Computed values

an O vacancy with added 2 H near the interface of amorphous La2O3 on amorphous HfO2, 0.5 Å into the amorphous HfO2 from interface 1 by HSE06 (remark: one site in one model; a lower structure may be missing; the passivant doesn't stay bonded at the defect; includes a wider rearrangement of the stack; its depth differs with its charge; not checked against measurements) => Eb (positive = bound) vs. 2 isolated interstitial H atoms 3.5 Å into a-HfO2, EF at the VBM of a-La2O3 1.16 eV